When a neutral S vacancy (site 2 of 3) in TiSnS3Se (P3m1) (24-atom cell, from the pure elements) is calculated with PBE+D3(BJ), the defect formation enthalpy ΔH<sub>f</sub> is 3.02 eV.
When a neutral Mo vacancy in β-MoB (Cmcm) (28-atom cell, Mo-rich) is calculated with r2SCAN meta-GGA (remark: doubtful: it includes the strain energy of another functional's geometry), the defect formation enthalpy ΔH<sub>f</sub> is 2.09 eV.
We ran PET-OMat-S (machine-learned potential) on the neutral Cu interstitial in monoclinic Nb<sub>2</sub>YLaO<sub>8</sub> (C2) (relative to the pure elements, supercell of 24 atoms) and found that its defect formation enthalpy ΔH<sub>f</sub> is 3.12 eV.
We ran DFT (PBEsol) on a neutral Se-on-Te antisite (site 1 of 2) in Ge7SeTe6 (R3) (28-atom cell, from the pure elements) and found that its defect formation enthalpy ΔH<sub>f</sub> is -0.27 eV.
When a neutral Si vacancy (site 3 of 5) in Ge7Si5 (R3) (24-atom cell, Ge-rich) is calculated with optB86b-vdW (remark: doubtful: it includes the strain energy of another functional's geometry), the defect formation enthalpy ΔH<sub>f</sub> is 2.50 eV.
When neutral antisite Ti on the Ru sublattice in B2 RuTi (32-site supercell, μ_Ru at the Ru-rich limit) is calculated with SevenNet-l3i5 (machine-learned potential), the defect formation enthalpy ΔH<sub>f</sub> is 3.08 eV.
When neutral interstitial O in orthorhombic Ru<sub>2</sub>SrBaO<sub>6</sub> (Amm2) (relative to the pure elements, supercell of 30 atoms) is calculated with DFT-LDA (remark: doubtful: it includes the strain energy of another functional's geometry), the defect formation enthalpy ΔH<sub>f</sub> is 0.49 eV.
We ran SevenNet-0 (machine-learned potential) on a neutral Rh-on-Ru antisite (next to 12 Ru) in Ru3Rh (P-6m2) (36-atom cell, Ru-rich) and found that its defect formation enthalpy ΔH<sub>f</sub> is -0.44 eV.
When a neutral vacant Br site in hexagonal zirconium tribromide (P6<sub>3</sub>/mcm) (24-site supercell, μ_Zr at the Zr-rich limit) is calculated with PBE+D3(BJ), the defect formation enthalpy ΔH<sub>f</sub> is 1.78 eV.
When a neutral Cu vacancy in delafossite CuScO2 (R-3m) (28-atom cell, from the pure elements) is calculated with DFT (PBEsol), the defect formation enthalpy ΔH<sub>f</sub> is 1.19 eV.
When a neutral vacant O site (site 1 of 2) in rhombohedral NbBiNa<sub>2</sub>O<sub>6</sub> (R3) (relative to the pure elements, supercell of 30 atoms) is calculated with LAK (remark: doubtful: it includes the strain energy of another functional's geometry), the defect formation enthalpy ΔH<sub>f</sub> is 0.75 eV.
When a neutral vacant O site (site 1 of 4) in monoclinic Sn<sub>2</sub>GeSiO<sub>8</sub> (C2) (relative to the pure elements, supercell of 24 atoms) is calculated with r2SCAN meta-GGA, the defect formation enthalpy ΔH<sub>f</sub> is 3.67 eV.
When neutral antisite Se on the S sublattice in a sheet of WSSe (36-atom simulation cell, biaxially strained in-plane by -1%, relative to the pure elements) is calculated with DFT-LDA (remark: doubtful: it includes the strain energy of another functional's geometry), the defect formation enthalpy ΔH<sub>f</sub> is 0.57 eV.
When a neutral H interstitial in diamond-cubic Ge (Fd-3m) (54-atom cell, from the pure elements) is calculated with SCAN (remark: doubtful: it includes the strain energy of another functional's geometry), the defect formation enthalpy ΔH<sub>f</sub> is 1.48 eV.
We ran PET-OMat-S (machine-learned potential) on a neutral vacant Ni site in tetragonal NiRhAs (P4/nmm) (relative to the pure elements, supercell of 24 atoms) and found that its defect formation enthalpy ΔH<sub>f</sub> is 0.37 eV.
When a neutral vacant Mg site (site 3 of 3) in monoclinic SnMg<sub>4</sub>Si<sub>3</sub>N<sub>8</sub> (C2) (relative to the pure elements, supercell of 32 atoms) is calculated with PET-OMat-S (machine-learned potential), the defect formation enthalpy ΔH<sub>f</sub> is 5.92 eV.
When a neutral vacant Mo site in tetragonal AlCrMo (I4mm) (relative to the pure elements, supercell of 27 atoms) is calculated with PET-OMat-S (machine-learned potential), the defect formation enthalpy ΔH<sub>f</sub> is 2.43 eV.
When the neutral Cu interstitial in orthorhombic lead scandium niobate (Amm2) (relative to the pure elements, supercell of 30 atoms) is calculated with DFT (PBEsol), the defect formation enthalpy ΔH<sub>f</sub> is 2.85 eV.
When a neutral W-on-Ti antisite in TiWCu (P3m1) (27-atom cell, from the pure elements) is calculated with DFT (PBE), the defect formation enthalpy ΔH<sub>f</sub> is -0.05 eV.
We ran MACE-MPA-0 (machine-learned potential) on a neutral vacant Cu site in rhombohedral Cu<sub>3</sub>KO<sub>2</sub> (R-3m) (relative to the pure elements, supercell of 24 atoms) and found that its defect formation enthalpy ΔH<sub>f</sub> is -0.91 eV.
When a neutral vacant C site (next to 3 Nb and 3 Ta) in trigonal NbTa<sub>2</sub>C<sub>3</sub> (P-3m1) (relative to the pure elements, supercell of 24 atoms) is calculated with optB88-vdW (remark: doubtful: it includes the strain energy of another functional's geometry), the defect formation enthalpy ΔH<sub>f</sub> is 0.85 eV.
When a neutral Sb vacancy (site 1 of 2) in In3AsSb2 (P3m1) (24-atom cell, from the pure elements) is calculated with DFT (PBEsol), the defect formation enthalpy ΔH<sub>f</sub> is 2.02 eV.
We ran r2SCAN meta-GGA on a neutral Mg interstitial in MgZnSe2 (R-3m) (28-atom cell, from the pure elements) and found that its defect formation enthalpy ΔH<sub>f</sub> is 0.02 eV.
We ran PET-OMat-S (machine-learned potential) on neutral antisite Al on the P sublattice (site 2 of 2) in rhombohedral ordered AlP<sub>0.4</sub>As<sub>0.6</sub> (R3m) (relative to the pure elements, supercell of 70 atoms) and found that its defect formation enthalpy ΔH<sub>f</sub> is 3.82 eV.